Simulation summary

luzonite Ga0.75Al0.25As, point defect Ti_Ga, ordered structure, atoms exchanged with the bulk elements / hybrid DFT (HSE06) (remark: a hybrid suits this metal reservoir poorly; not checked against measurements) / formation energy with the Fermi level at midgap: 0.28 eV / favored charge state for the Fermi level at the gap center: 0.00 e / ΔE_f(q = +1) with the Fermi energy at the VBM: -0.07 eV / ΔE_f(q = 0) with the Fermi energy at the VBM: 0.28 eV / ΔE_f(q = -1) with the Fermi energy at the VBM: 1.60 eV
bare Mo(110), one impact of a neutral 50 eV Ar atom, incident at 75° from the normal, on a line that passes 1.83 Å from Mo at the top and 1.43 Å from Mo at the top, slab at 0 K, depths below the host's highest atom, negative above it / r2SCAN molecular dynamics (remark: one trajectory, not a mean) / E_k(slab) after 0.8 fs: 0.00 eV / E_k(slab) after 5 fs: 0.00 eV / E_k(slab) after 9.2 fs: 0.00 eV / E_k(slab) after 13.4 fs: 0.00 eV / E_k(slab) after 17.6 fs: 0.00 eV / E_k(slab) after 21.8 fs: 0.00 eV
AlN(0001), with three F for every four top Al atoms, surface Al atom (bonded to 3 N; 2.0 Å below the adsorbate-free surface's top heavy atom) beside intact adsorbed acetylacetone (enol), coverage 1.00 per nm² / PBEsol ΔSCF on r2SCAN+rVV10 geometries (remark: its lab check passed, but had no case like this; the slab has an unscreened polarization field; the slab's own field lowers the top's lines by roughly 0.55 eV against the substrate's; a bond of the surface opens) / Al 2p3/2 relative binding energy (substrate line set to zero): 0.67 eV
bare GaN(10-10) surface, C atom (bonded to H, 2 C and Pt) of intact adsorbed Pt(MeCp)Me3, adsorption density 1.01 nm⁻² / HSE06 ΔSCF on r2SCAN+rVV10 geometries (remark: its lab check passed, but had no case like this; partly dissociated, with a bond stretched by over 18%; at best metastable, as a reacted form is lower) / C 1s binding energy (referenced to the vacuum level of the adsorbate-free surface, calibrated to one measured line): 289.14 eV
Zn in place of one Ti atom 0.8 Å below the Si/Ti-terminated TiSi(210) surface, axes b < c < a / RPBE on rescaled rev-vdW-DF2 geometries (remark: the same calculation in rev-vdW-DF2 missed its lab check on pure metals) / ΔE_sub (Zn from Zn(s), Ti to Ti(s)): 1.98 eV / segregation energy E_seg with respect to the same type of site at a depth of 5.1 Å (negative if this site is favoured): -1.07 eV
amorphous In-Ga-O with In:Ga = 2:1, In atom (with a share of the trapped electrons; neighbours O at 2.17, 2.21, 2.26, 2.32 and 2.36 Å; nearest metal In at 2.87 Å; 2.81 Å from the defect) at interstitial H (charge -1; as a hydroxyl; nearest metals Ga at 2.4 Å, In at 2.5 Å, In at 2.7 Å, In at 2.7 Å and In at 2.8 Å) / DFT (r2SCAN) (remark: a learned potential made the glass; metals trap two of the electrons, and in HSE06 such forms are almost never as stable as charge +1) / Δn_s in the atomic sphere relative to the same atom without the defect: 0.09
amorphous mixed oxide of indium, gallium and zinc in the atomic proportions 3:1:1, O atom (neighbours Zn at 2.09 Å (which has 4 O), In at 2.19 Å (5 O), In at 2.25 Å (5 O), In at 2.31 Å (4 O); 2.42 Å from the defect) at an O vacancy holding one H (charge -1; as H on metal; the missing O was bonded to 2 In and 2 Zn; nearest metals Zn at 1.8 Å, Zn at 1.9 Å, In at 2.1 Å, In at 2.6 Å and Zn at 3.7 Å) / LAK on r2SCAN geometries (remark: such values missed their lab check; a learned potential made the glass; it may ionize in a larger cell; metals trap two of the electrons, and in HSE06 such forms are almost never as stable as charge +1) / electric quadrupole coupling constant C_Q of the O-17 nucleus: -1.19 MHz / η (EFG): 0.67
perovskite-phase SrZrO3 with 1 nitrogen and 1 fluorine co-substituted for oxygen in every 8 formula units, zero-stress geometry in P1, lowest-energy atomic arrangement found, axes chosen so that a_pc ≤ b_pc ≤ c_pc / DFT (PBEsol) (remark: the same calculation in PBEsol on the r2SCAN+rVV10 structure missed its lab check) / optical dielectric constant ε_opt (E ∥ a): 4.64 / ε_∞ (E ∥ b): 4.68 / high-frequency dielectric constant along c: 4.71